{"formula": "Fe₂Si₇U₃", "sg": "Cmmm, No. 65", "xc": "r²SCAN", "abs(m_spin) on Fe (SOC) [μB]": 0.01}
{"formula": "LaNiIO6", "sg": "P312", "xc": "r²SCAN", "abs(m_spin) on Ni (SOC) [μB]": 1.65}
{"formula": "Bi₂O₆RhZn", "sg": "R3, No. 146", "xc": "r²SCAN", "abs(m_spin) on Rh (SOC) [μB]": 0.34, "total spin magnetization with SOC [μB per formula unit]": 0.91}
{"formula": "I₆SbTlV", "sg": "P312, No. 149", "xc": "r²SCAN+U+rVV10", "abs(m_spin) on V (SOC) [μB]": 2.68}
{"formula": "Sn₂Ta₅Ti", "sg": "P4̄m2, No. 115", "xc": "r²SCAN", "abs(m_spin) on Ti (SOC) [μB]": 0.41}
{"formula": "MnTaO3F", "sg": "P-1", "xc": "r²SCAN+U", "abs(m_spin) on Mn (SOC) [μB]": 4.09}
{"formula": "PuPd", "sg": "Pnma", "xc": "r²SCAN", "abs(m_spin) on Pu (SOC) [μB]": 4.80, "total spin magnetization with SOC [μB per formula unit]": 5.38}
{"formula": "Cl₃NpO", "sg": "P4₂/mnm, No. 136", "xc": "r²SCAN+rVV10", "abs(m_spin) on Np (SOC) [μB]": 1.69}